Calculated properties

CsAuMnTe₂ in Cmme | DFT-HSE06 (remark: not the ground state) | volume 36.5 Å3/atom
tetraarsenic pentasulfide (As₄S₅) in P2₁ | PET-OMAD-S+D3(BJ) (machine-learned potential) | incompressibility 20 GPa
VPt in P4/mmm, (100) plane strained biaxially by +4.5% | MEAM (force field) | E(ε) − E(0) 79.99 meV/atom | mean in-plane normal stress in the tension-positive convention 17.41 GPa
Tl₂Ga₂AlSb₅ in R3m | DFT-r2SCAN | mean density of states in a window of roughly ±0.2 eV centred on EF 0.040 states/eV per atom
Ga₂AlP₃ in I4̄m2 | DSH | calculated lowest direct bandgap 2.641 eV
AgGaGeSeS₃ in P1, using the NaGaGeSeS₃ cell parameters | DFT-r2SCAN | low-frequency dielectric constant 10.1
K₂PtAs₂ in Cmcm, using the K₂PtP₂ cell parameters | DFT-HSE06 | average nearest-neighbor distance ⟨dNN⟩ 2.782 Å | ⟨d⟩ from the As site to its 3 NNs 2.468 Å
Fe2Al3 in I4/mmm | DFT-r2SCAN | mean density of states in a window of roughly ±0.4 eV centred on EF 0.824 states/eV per atom | spin polarization ratio near the Fermi energy -22.73 % | maximum local spin moment 0.144 μ_B
Cu₂In₃ in P3̄m1 | DFT-HSE06 | mean density of states in a window of roughly ±0.2 eV centred on EF 0.339 states/eV per atom
BaZnBiBr in R3̄m | r²SCAN+SOC | E_f -1.22 eV per atom
Cu3NbSe2Te2 in Cmm2 | DFT-r2SCAN | Debye characteristic temperature from elastic data 227.7 K
ordered TaNbGe₀.₅Si₀.₅ in P4mm | DFT-r2SCAN | volume 16.7 Å3/atom